| Formula | Space group | Case | Method | Result |
|---|---|---|---|---|
| Ba2In2O5 | Ima2 | -2% uniaxial strain along [010] | SevenNet-0+D3(BJ) (machine-learned potential) | strain energy per atom 1.911 meV per atom; axial stress under uniaxial loading (tensile positive) -1.738 GPa |
| Fr3KBr4 | Cmmm | -1.5% uniaxial strain along [010] | r2SCAN | strain energy per atom 1.173 meV per atom; axial stress under uniaxial loading (tensile positive) -0.485 GPa |
| zincblende GaN | F-43m | -2.4% strain applied along the [110] axis | GFN1-xTB (tight binding) | strain energy per atom 3.435 meV per atom; axial stress under uniaxial loading (tensile positive) -3.555 GPa |
| Si7C | Pm | biaxially strained by +1% in the (100) plane | Tersoff (force field) | strain energy per atom 2.642 meV per atom; mean in-plane stress σ∥ (positive = tensile) 2.461 GPa |